MVS gives Pt8Ag (I4/mmm) (in the Fe8Ag lattice) a D(E) averaged from about 0.2 eV below to about 0.2 eV above E_F of 0.596 states/eV per atom. rVV10 gives C6Br6 (P21/c) an enthalpy of formation of 0.0 eV/atom. RPA@r2SCAN predicts that OF2 (P42/mnm) has an enthalpy of formation of 0.8 eV/atom. PBEsol+D3 predicts that H5AsCl2 (Imm2) has a V/N of 17 Å^3/atom. r²SCAN predicts that In5N2Sb3 (Imm2) (uniaxial strain ∥ [010]: +1.6%) has a V/N of 24 Å^3/atom. PBEsol gives FrKAlAgCl6 (F-43m) an electron effective mass m* of 0.31 mₑ. r²SCAN gives Cs2KHTe2O8 (C2/m) an electron effective mass m* of 0.62 mₑ. PET-OMat-S (machine-learned potential) gives Eu2InBi5 (I4/mmm) (remark: not the ground state) an enthalpy of formation of -0.5 eV/atom. r²SCAN predicts that RbKCu2C4 (P-4m2) (under 4 GPa) has a directional harmonic mean hole mass ⟨1/m_h*⟩⁻¹ of 3.267 mₑ. SG4 gives Sn3HfO8 (C222) (in the Sn3GeO8 lattice) a directional harmonic mean hole mass ⟨1/m_h*⟩⁻¹ of 2.191 mₑ. PBEsol gives Na4UO5 (I4/m) (uniaxial strain ∥ [001]: +1.5%) a static k value of 12. PBEsol predicts that Sr2AgBi (P4/mmm) (P4/mmm configuration 1 prior to optimization) has a lowest q = 0 optical phonon frequency ν_opt (minus sign if imaginary) of 60.85 cm-1.